DFT results

| Compound | Space group | Functional | Result |
|---|---|---|---|
| CaAu11Si | C2/m | DFT-r2SCAN | interband ε2 (3 eV) 8.5; interband ε2 (5 eV) 5.0 |
| orthorhombic ZrRh | Pnma, orthorhombic | DFT-r2SCAN | interband ε2 (0.5 eV) 69; interband ε2 (0.75 eV) 54; interband ε2 (1 eV) 38; interband ε2 (1.25 eV) 27; interband ε2 (1.5 eV) 23; interband ε2 (2 eV) 20 |
| tetragonal CaFe2Al2B | P4/mmm, tetragonal | DFT-r2SCAN | interband ε2 (3 eV) 10; interband ε2 (5 eV) 7.4 |
| tetragonal Ta2Ni9Al | P4/mmm, tetragonal | DFT-r2SCAN | interband ε2 (0.5 eV) 18; interband ε2 (0.75 eV) 27; interband ε2 (1 eV) 38; interband ε2 (1.25 eV) 40; interband ε2 (1.5 eV) 55; interband ε2 (2 eV) 33 |